DFT results

Ag3AsO4 (silver arsenate) (space group P-43n) by PBEsol (remark: doubtful) → density of states N(E) averaged over approximately EF ± 0.4 eV 0.110 states/eV per atom
Cr13In6Ga7 intermetallic (space group R-3m) by PBE → formation energy from the elements 0.2 eV atom⁻¹
Zr3VN4 (zirconium vanadium nitride) (space group Pm-3m), +1% biaxial strain parallel to (001) by PBE → density of states N(E) averaged over approximately EF ± 0.4 eV 0.287 states/eV per atom, highest spin magnetic moment among all atomic sites 1.695 μB, strain energy Es 3.962 meV per atom, ⟨σ∥⟩ (tension positive) 5.514 GPa
Al3Ga3As5Sb (space group Cm) by r2SCAN → atomic volume 24 Å^3/atom
GeZrO4 (space group P21/m), under uniaxial strain of +2% in the [010] direction by HSE06@PBE → theoretical minimum direct band gap 5.796 eV
Ba2ZrHfO6 (barium zirconium hafnium oxide) (space group Fm-3m) by PBE0@PBE → theoretical band-gap energy 5.9 eV
BaPbZr2O6 (barium lead zirconium oxide) (space group Pmm2), under uniaxial strain of +1.6% in the [001] direction by PBEsol → length of lattice vector a 4.148 angstrom, b lattice parameter 8.290 angstrom, cell parameter along the c axis 4.269 angstrom, mass per unit volume 7.046 g cm⁻³, mean distance to the closest neighbouring atom 2.173 angstrom, smallest first-neighbour distance of zirconium 2.007 angstrom
HfZr3Ti2N6 (space group Cm), +0.5% biaxial strain in the (001) plane by PET-OMat-S (machine-learned potential) → strain energy Es 0.785 meV per atom, ⟨σ∥⟩ (tension positive) 2.255 GPa
ZnPbSSe (space group R3m) by PET-OMAD-S (machine-learned potential) (remark: without LO-TO splitting) → highest phonon wavenumber at q = 0 (without LO–TO splitting) 276 cm⁻¹
SbTaCl8 (space group Cmmm), at 1 gigapascals by PBE+D3(BJ) → length of lattice vector a 7.185 angstrom, b lattice parameter 9.568 angstrom, cell parameter along the c axis 7.445 angstrom, mass per unit volume 3.805 g cm⁻³, mean distance to the closest neighbouring atom 2.385 angstrom, smallest first-neighbour distance of tantalum 2.303 angstrom
ScYO3 (space group R-3) by LDA → shear modulus (VRH average) 72.56 GPa, Hill-averaged Young's modulus 191.2 GPa, C11 304.0 GPa, C12 158.5 GPa, C13 113.6 GPa
MoWO4 (space group Cmmm) by LDA → density of states N(E) averaged over approximately EF ± 0.2 eV 0.288 states/eV per atom
HfN (hafnium nitride) (space group P63/mmc) by PBEsol → density of states N(E) averaged over approximately EF ± 0.2 eV 0.254 states/eV per atom
Pt3HgO6 (platinum mercury oxide) (space group Cmmm) by r2SCAN → formation energy from the elements -0.6 eV atom⁻¹
cubic KCdF3 (space group Pm-3m) by LDA (remark: without LO-TO splitting) → highest phonon wavenumber at q = 0 (without LO–TO splitting) 477 cm⁻¹
rock-salt hafnium carbide (space group Fm-3m), under uniaxial strain of +1% in the [001] direction by PBEsol → density of states N(E) averaged over approximately EF ± 0.2 eV 0.144 states/eV per atom, strain energy Es 1.718 meV per atom, uniaxial stress (+ tensile, − compressive) 4.871 GPa
Li2TiWF12 (lithium titanium tungsten fluoride) (space group R-3m), +3% biaxial strain parallel to (0001) by PBE+D3(BJ) → theoretical minimum direct band gap 2.835 eV
GeSiO4 (space group C2) by PBEsol → length of lattice vector a 8.908 angstrom, b lattice parameter 5.037 angstrom, cell parameter along the c axis 8.431 angstrom, mass per unit volume 2.892 g cm⁻³, mean distance to the closest neighbouring atom 1.687 angstrom, lattice angle β of the conventional cell 90.83 deg
SnBi2Se4 (tin bismuth selenide) (space group F222) by PET-MAD-S 1.6 (machine-learned potential) → atomic volume 29 Å^3/atom
NbNi4 intermetallic (space group I4/m) by PBEsol → frequency of the lowest Γ-point optical mode (negative values denote imaginary frequencies) 184.3 cm⁻¹
FeCoNi2 intermetallic (space group Pmm2), +0.8% biaxial strain parallel to (010) by MEAM (force field) → strain energy Es 1.296 meV per atom, ⟨σ∥⟩ (tension positive) 2.283 GPa
HfVN2 (space group Pmmn), Pmm2 order with 50% unlike pairs by PBE → atomic volume 10 Å^3/atom
cubic lead zirconate (space group Pm-3m) by CHGNet 0.3.0 (machine-learned potential) → frequency of the lowest Γ-point optical mode (negative values denote imaginary frequencies) -127.5 cm⁻¹
Pb3Zr2O7 (lead zirconium oxide) (space group I4/mmm) by PBEsol → frequency of the lowest Γ-point optical mode (negative values denote imaginary frequencies) -112.6 cm⁻¹
InGaAs2 (indium gallium arsenide) (space group P1) by PBE+D3 (remark: doubtful: it includes the strain energy of another functional's geometry) → formation energy from the elements -0.3 eV atom⁻¹
Ta2WMo2 intermetallic (space group Fmmm), under uniaxial strain of +0.8% in the [001] direction by PBE → theoretical band-gap energy 0.0 eV
ScIrSi3 (space group I4mm), +3% uniaxial strain along [110] by PET-OMat-S (machine-learned potential) → strain energy Es 4.556 meV per atom, uniaxial stress (+ tensile, − compressive) 2.915 GPa
TiWO5 (titanium tungsten oxide) (space group Pmc21), -2% biaxial strain parallel to (001) by PBE → strain energy Es 3.181 meV per atom, ⟨σ∥⟩ (tension positive) -1.329 GPa
Si5C4Ge (space group Imm2) by r2SCAN → length of lattice vector a 3.156 angstrom, b lattice parameter 16.43 angstrom, cell parameter along the c axis 4.596 angstrom, mass per unit volume 3.638 g cm⁻³, mean distance to the closest neighbouring atom 1.943 angstrom, smallest first-neighbour distance of silicon 1.890 angstrom
CdNiO2 (cadmium nickel oxide) (space group R-3m) by PBEsol → net magnetization 0.5 μB per atom
AlIn3Sb3As (space group Pmmm), under uniaxial strain of -0.8% in the [100] direction by PBE → distance from Al to its farthest first-shell neighbor 2.939 angstrom, mean transverse strain ε_trans 0.233 %
monoclinic ZrO2 (space group P21/c), -1% biaxial strain in the (010) plane by PBE → strain energy Es 2.079 meV per atom, ⟨σ∥⟩ (tension positive) -2.443 GPa